r2SCAN+rVV10 with HSE06 band edges run on Bi (01-12) (R-3m)/SiO2 (101) (I-42d) (remark: this method failed a lab check: a barrier's change between two metals on one substrate) finished: Schottky barrier Φn = 1.78 eV, Schottky barrier Φp = 6.04 eV